Calculated properties

* monoclinic IGZO (InGaZnO4) in No. 10, N dopant on an O site (N_O), Ga and Zn ordered in rows, charge 0, spin 1/2, on the O site with 2 Ga and 2 Zn at a mean 2.03 Å, about Cs symmetry, nucleus: O with 2 Ga at 1.88 to 2.20 Å and 2 Zn at 1.97 to 1.98 Å, 2.77 Å from the atom with the most spin, mean of 2 alike: r²SCAN on HSE06 geometries ¹⁷O quadrupolar coupling constant CQ 2.83 MHz, spin density integrated over the atom's Voronoi cell 0.035 electrons
* quartz (silica) in No. 154, pair made of a Sn dopant on a Si site and an O vacancy (Sn_Si–V_O), charge -1, spin 1/2, about C1 symmetry, nucleus: O with 2 Si at 1.61 to 1.63 Å, 3.76 Å from the atom with the most spin: r²SCAN on HSE06 geometries ¹⁷O quadrupolar coupling constant CQ -4.50 MHz, spin density integrated over the atom's Voronoi cell 0.059 electrons
* alpha-Al2O3 in R-3c, vacancy of O next to a vacancy of O, charge -1, spin 1/2, about Ci symmetry, nucleus: O with 4 Al at 1.84 to 1.97 Å, 3.04 Å from the atom with the most spin, mean of 2 alike: r²SCAN on HSE06 geometries ¹⁷O quadrupolar coupling constant CQ 2.03 MHz, spin density integrated over the atom's Voronoi cell 0.014 electrons
* rutile tin dioxide, Fe dopant on a Sn site (Fe_Sn), charge +1, spin 3/2, about D2h symmetry, nucleus: O with 1 Fe at 1.93 Å and 2 Sn at 2.12 Å, 1.93 Å from the atom with the most spin, mean of 2 alike: hybrid DFT (HSE06) (remark: the ground state is unsure; the sign means little, as η is near 1) ¹⁷O quadrupolar coupling constant CQ 8.20 MHz, EFG asymmetry parameter η 0.92
* monoclinic ZrO2 in P21/c, interstitial N, charge -2, spin 1/2, about C1 symmetry, nucleus: O with 4 Zr at 2.11 to 2.27 Å, 2.67 Å from the atom with the most spin: r²SCAN on HSE06 geometries (remark: this charge is never the stable one) ¹⁷O quadrupolar coupling constant CQ -0.89 MHz, spin density integrated over the atom's Voronoi cell 0.014 electrons
* A-lanthana, O vacancy (V_O), charge -2, spin 1, on the O site with 4 La at a mean 2.39 Å, about C3v symmetry, nucleus: O with 6 La at 2.64 to 2.84 Å, 5.19 Å from the atom with the most spin, mean of 3 alike: r²SCAN on HSE06 geometries ¹⁷O quadrupolar coupling constant CQ 0.56 MHz, spin density integrated over the atom's Voronoi cell -0.009 electrons
* anatase TiO2 in I41/amd, Cu on Ti's site, charge +1, spin 2, about Cs symmetry, nucleus: O with 2 Ti at 1.92 Å and 1 Cu at 1.96 Å, 1.96 Å from the atom with the most spin: r²SCAN on HSE06 geometries (remark: a lower, rearranged state exists; the sign means little, as η is near 1) ¹⁷O quadrupolar coupling constant CQ -3.79 MHz
* beta-Ga2O3 in C2/m, N on O's site next to N on O's site, charge +1, spin 1/2, on the O site with 3 Ga at a mean 1.87 Å and the O site with 3 Ga at a mean 1.87 Å, about C2h symmetry, nucleus: O with 3 Ga at 1.84 to 1.95 Å, 3.18 Å from the atom with the most spin, mean of 4 alike: r²SCAN on HSE06 geometries (remark: this charge is never the stable one) ¹⁷O quadrupolar coupling constant CQ 5.14 MHz, spin density integrated over the atom's Voronoi cell 0.017 electrons